Formula	Space group	Case	Method	Average volume per atom [A^3/atom]
tetragonal TaP	No. 109	biaxially strained by -3% in the (100) plane	MACE-MPA-0 (machine-learned potential)	15